Simulation summary

compound  system  method  remark  gallium-69 contact hyperfine constant [MHz]  axial hyperfine coupling constant b of ⁶⁹Ga (with A∥ = a + 2b) [MHz]
wurtzite GaN  Cd-vacancy pair (Cd_Ga–Vac_N), charge +1, spin 1/2, about Cs symmetry, nucleus: Ga with 4 N at 1.89 to 1.96 Å, 3.18 Å from the atom with the most spin  PBEsol on HSE06 geometries  this charge is never the stable one; rough, as it's sensitive to the k-mesh; the isotropic part lacks core polarization  17.6  1.00